| formula | system | method | remark | result |
|---|---|---|---|---|
| gas-phase dissociation SnCl3(dmae) → SnCl3 + dmae | dmae: 2-dimethylaminoethoxo | r2SCAN-D4//ωB97X-D3(BJ) | not checked against measurements | BDE(0 K) 3.29 eV |
| near-surface diffusion of C away from the bulk in Al/Rh-terminated RhAl(110) | initial state: most stable subsurface site down to 2.15 Å, final state: most stable surface site, 1.3 C atoms nm⁻² | RPBE on rescaled rev-vdW-DF2 geometries | not checked against measurements; a lower route may have been missed | overall classical barrier height (ZPE excluded) 0.22 eV |
| Ca/Hf co-doped rocksalt AlN with 25% Ca and 25% Hf on the cation sites | stress-free, Al24Ca12Hf12N48 SQS supercell, one configuration | DFT-LDA | the same calculation in r2SCAN+rVV10 missed its lab check | energy relative to the wurtzite-type (B4) structure -0.3 meV per formula unit |
| clean RuAl(110) | surface Ru atom (bonded to H, 6 Al and 4 Ru, and to C of the adsorbate; 0.1 Å above the adsorbate-free surface's top heavy atom) beside reacted SiMe3F (split into C2H6FSi (on Ru) and CH3 (on Ru)), adsorbate coverage of 1.00 per nm² | r2SCAN ΔSCF on r2SCAN+rVV10 geometries | its lab check passed, but had no case like this; its calibration, in a metal, may not carry over; other products may be lower | Ru 3d5/2 core-level binding energy relative to EF (calibrated against one experimental peak) 278.85 eV |